According to r2SCAN meta-GGA, CuZnPtO₄ [Imma] (at a temperature of 600 K) has a lattice heat conductivity of 13 W/(m·K), an isotopically pure lattice thermal conductivity of 13 W/(m·K), a phonon thermal conductivity for a grain size of 100 nm of 7.4 W/(m·K), a thermal diffusivity due to phonons of 3.8 mm²/s, a constant-volume heat capacity of 3.46 MJ/(m³ K) and a heat-capacity-weighted anharmonic linewidth (% of frequency) of 2.0.